Calculations on MnPtNi2 in C2/m with DFT (PBEsol) yield a D(E) averaged from about 0.2 eV below to about 0.2 eV above EF of 1.170 states/eV per atom, an average Fermi velocity of 2.489 10⁵ m/s, a spin polarisation near the Fermi level of -46.88 % and a maximum local spin moment of 3.368 μB. Calculations on TiNbRu2 in Fm-3m with DFT-LDA (remark: doubtful) yield a D(E) averaged from about 0.2 eV below to about 0.2 eV above EF of 0.852 states/eV per atom. With DFT (PBE), we obtain for WNb6 in Fmmm (-2.4% uniaxial strain along [100]) a D(E) averaged from about 0.2 eV below to about 0.2 eV above EF of 1.131 states/eV per atom. Calculations on zinc blende InBi (+1% biaxial strain in the (110) plane) with LAK (remark: doubtful) yield a D(E) averaged from about 0.2 eV below to about 0.2 eV above EF of 0.035 states/eV per atom. With DFT (PBE), we obtain for rock salt NbC in Fm-3m (+1.5% biaxial strain in the (001) plane) a D(E) averaged from about 0.2 eV below to about 0.2 eV above EF of 0.383 states/eV per atom, an average Fermi velocity of 7.838 10⁵ m/s, a ΔE vs. the undeformed cell of 10.20 meV atom⁻¹ and an average in-plane normal stress (+ tensile, − compressive) of 10.32 GPa. Calculations on WAl in Cmmm with MS2 yield a D(E) averaged from about 0.2 eV below to about 0.2 eV above EF of 0.446 states/eV per atom and an average Fermi velocity of 6.994 10⁵ m/s. With DFT (PBEsol), we obtain for TaNb4N5 in P-6m2 (+1.2% biaxial strain in the (11-20) plane) a D(E) averaged from about 0.2 eV below to about 0.2 eV above EF of 0.091 states/eV per atom, a ΔE vs. the undeformed cell of 6.786 meV atom⁻¹ and an average in-plane normal stress (+ tensile, − compressive) of 8.807 GPa. Calculations on Ga4SbN3 in P-43m with DFT (PBEsol) yield a D(E) averaged from about 0.2 eV below to about 0.2 eV above EF of 0.276 states/eV per atom. Calculations on NbO2 in I41/amd with DFT-LDA yield a D(E) averaged from about 0.2 eV below to about 0.2 eV above EF of 0.242 states/eV per atom. With DFT-LDA, we obtain for InSn5 in F222 (+2% biaxial strain in the (001) plane) a D(E) averaged from about 0.2 eV below to about 0.2 eV above EF of 0.528 states/eV per atom. Calculations on Pd3Cd3Al2 in Pmm2 with r2SCAN meta-GGA yield a D(E) averaged from about 0.2 eV below to about 0.2 eV above EF of 0.317 states/eV per atom. With DFT (PBEsol), we obtain for LaZn2 in P6/mmm (at 1 GPa) a D(E) averaged from about 0.2 eV below to about 0.2 eV above EF of 0.786 states/eV per atom and an average Fermi velocity of 4.223 10⁵ m/s. Calculations on MgCu3O4 in Amm2 with DFT (PBEsol) yield a D(E) averaged from about 0.2 eV below to about 0.2 eV above EF of 0.932 states/eV per atom, a spin polarisation near the Fermi level of -17.14 % and a maximum local spin moment of 0.281 μB. With WC, we obtain for CsCl-type ZnRh a D(E) averaged from about 0.2 eV below to about 0.2 eV above EF of 0.769 states/eV per atom and an average Fermi velocity of 4.778 10⁵ m/s. Calculations on In2SbBr in P-6m2 (on the lattice of In2AsBr) with rev-vdW-DF2 yield a D(E) averaged from about 0.2 eV below to about 0.2 eV above EF of 0.385 states/eV per atom. With r2SCAN meta-GGA, we obtain for TiPtCuAl3 in Amm2 (at 6 GPa) a D(E) averaged from about 0.2 eV below to about 0.2 eV above EF of 0.412 states/eV per atom. Calculations on alpha-Zr in P6_3/mmc (+3% biaxial strain in the (10-10) plane) with DFT-LDA yield a D(E) averaged from about 0.2 eV below to about 0.2 eV above EF of 1.207 states/eV per atom and an average Fermi velocity of 3.083 10⁵ m/s. Calculations on Ge2SbGaTe5 in P3m1 with rev-vdW-DF2 yield a D(E) averaged from about 0.2 eV below to about 0.2 eV above EF of 0.284 states/eV per atom. Calculations on VS2 in P-3m1 with DFT-LDA yield a D(E) averaged from about 0.2 eV below to about 0.2 eV above EF of 0.656 states/eV per atom and an average Fermi velocity of 3.581 10⁵ m/s. With DFT (PBEsol), we obtain for HfZr3TiN5 in Cm (+2.4% uniaxial strain along [001]) a D(E) averaged from about 0.2 eV below to about 0.2 eV above EF of 0.364 states/eV per atom, a ΔE vs. the undeformed cell of 6.556 meV atom⁻¹ and a stress along the uniaxial loading direction (positive for tension) of 7.951 GPa. Calculations on TaMo3N4 in P-3m1 (on the lattice of VMo3N4) with DFT (PBE) yield a D(E) averaged from about 0.2 eV below to about 0.2 eV above EF of 0.360 states/eV per atom. With r2SCAN meta-GGA, we obtain for Sn2TiTaO6 in Pmm2 (-1% biaxial strain in the (001) plane) a D(E) averaged from about 0.2 eV below to about 0.2 eV above EF of 0.266 states/eV per atom, a ΔE vs. the undeformed cell of 1.709 meV atom⁻¹ and an average in-plane normal stress (+ tensile, − compressive) of -1.916 GPa. With WC, we obtain for MoTiB2 in I4_1md a D(E) averaged from about 0.2 eV below to about 0.2 eV above EF of 0.242 states/eV per atom. Calculations on BaPtSb in P-6m2 with DFT (PBE) yield a D(E) averaged from about 0.2 eV below to about 0.2 eV above EF of 0.680 states/eV per atom. With r2SCAN meta-GGA, we obtain for Sb5Sn in R32 (on the lattice of Au5Sn) a D(E) averaged from about 0.2 eV below to about 0.2 eV above EF of 0.445 states/eV per atom. Calculations on LaHg2 in P6/mmm with DFT (PBEsol) yield a D(E) averaged from about 0.2 eV below to about 0.2 eV above EF of 0.697 states/eV per atom and an average Fermi velocity of 5.607 10⁵ m/s. Calculations on Bi2MnFeO6 in R3 (+1.5% biaxial strain in the (0001) plane) with DFT (PBEsol) yield a D(E) averaged from about 0.2 eV below to about 0.2 eV above EF of 0.405 states/eV per atom, a spin polarisation near the Fermi level of -94.79 %, a maximum local spin moment of 3.479 μB, a ΔE vs. the undeformed cell of 3.702 meV atom⁻¹ and an average in-plane normal stress (+ tensile, − compressive) of 3.714 GPa. With PBE+D3(BJ), we obtain for CuInO2 in P4mm a D(E) averaged from about 0.2 eV below to about 0.2 eV above EF of 0.297 states/eV per atom. Calculations on HfNb2N3 in P-3m1 with DFT (PBE) yield a D(E) averaged from about 0.2 eV below to about 0.2 eV above EF of 0.420 states/eV per atom. With DFT (PBE), we obtain for FeAg in R-3m (+1.6% biaxial strain in the (10-10) plane) a D(E) averaged from about 0.2 eV below to about 0.2 eV above EF of 0.925 states/eV per atom, an average Fermi velocity of 3.810 10⁵ m/s, a spin polarisation near the Fermi level of -68.01 %, a maximum local spin moment of 2.842 μB, a ΔE vs. the undeformed cell of 4.253 meV atom⁻¹ and an average in-plane normal stress (+ tensile, − compressive) of 2.690 GPa. Calculations on LuSc2N3 in P-3m1 with DFT (PBEsol) yield a D(E) averaged from about 0.2 eV below to about 0.2 eV above EF of 0.025 states/eV per atom. Calculations on Ag3Sb in Pm-3m with r2SCAN+rVV10 yield a D(E) averaged from about 0.2 eV below to about 0.2 eV above EF of 0.285 states/eV per atom.